Calculations on trigonal ordered ZnS<sub>0.75</sub>Se<sub>0.25</sub>(11-20) surface (#156) (9.6 Å film) with r2SCAN meta-GGA yield an E<sub>surf</sub> of 0.44 J m-2.
With revTPSS, we obtain for monoclinic Ta<sub>3</sub>Al<sub>3</sub>C<sub>5</sub> (#8) (remark: doubtful: it includes the strain energy of another functional's geometry) a formation enthalpy of -0.21 eV per atom.
Calculations on a neutral N vacancy (site 2 of 3) in Sc4InN5 (R-3m) (30-atom cell) with DFT (PBEsol) yield a computed HOMO-LUMO gap of 0.000 eV.
With PET-OMat-S (machine-learned potential), we obtain for a gold-on-bismuth substitution (Au<sub>Bi</sub>) in hexagonal MgBi (#187) (under +1% of biaxial strain in the (0001) plane, 1 in 18) a substitution energy of -0.98 eV.
Calculations on cubic CsRbPdCl<sub>6</sub> (#216) with DFT (PBEsol) yield an electron effective mass of 0.78 m_0.
Calculations on tetragonal titanium aluminide(100) surface (#129) (9.8 Å film) with EAM (force field) yield an E<sub>surf</sub> of 1.37 J m-2.
Calculations on rhombohedral CSi<sub>3</sub> (#160) with PBE+D3(BJ) (remark: doubtful) yield a density of states within about 0.4 eV of the Fermi energy of 0.202 states/eV per atom.
Calculations on Ru2Ni3PtAl6 (Cm) with r2SCAN meta-GGA yield a computed bandgap energy of 0.00 eV.
Calculations on orthorhombic Si<sub>3</sub>GeSn<sub>2</sub>(100) surface (#44) (4.1 Å film, hydrogen-capped) with DFT (PBEsol) yield an E<sub>vac</sub> − E<sub>CBM</sub> of 3.47 eV.
With r2SCAN meta-GGA, we obtain for a neutral vacancy on the gallium sublattice (V<sub>Ga</sub>) in orthorhombic ordered Ga<sub>0.5</sub>Al<sub>0.5</sub>P<sub>0.5</sub>As<sub>0.5</sub> (#25) (32-atom cell, from the pure elements) a ΔE<sub>f</sub> of 4.45 eV.
Calculations on a neutral As-on-Al antisite (site 2 of 4) in Al4BAs5 (R3m) (40-atom cell, from the pure elements) with DFT-LDA (remark: doubtful: it includes the strain energy of another functional's geometry) yield a ΔE<sub>f</sub> of 1.95 eV.
With PET-OMAD-S (machine-learned potential), we obtain for orthorhombic TiSnS<sub>4</sub> (#74) (remark: without LO-TO splitting) a top zone-centre optical mode of 349 cm^-1.
With vdW-DF-C09, we obtain for rhombohedral ReRu(10-10) surface (#166) (5.5 Å film) a work function φ of 4.48 eV.
With DFT (PBE), we obtain for L10 AuCu (P4/mmm) a density of states within about 0.2 eV of the Fermi energy of 0.309 states/eV per atom and a mean Fermi speed of 10.47 10⁵ m/s.
Calculations on orthorhombic PbCdTe<sub>2</sub>(100) surface (#31) (6.8 Å film) with DFT-LDA (remark: doubtful: it includes the strain energy of another functional's geometry) yield an E<sub>surf</sub> of 0.55 J m-2.
With PW91, we obtain for rhombohedral ordered Sc<sub>0.75</sub>Al<sub>0.25</sub>N(11-20) surface (#166) (4.7 Å film) (remark: doubtful: the gap is so narrow that the bands may be crossed or inverted) a computed minimum direct band gap of 0.094 eV.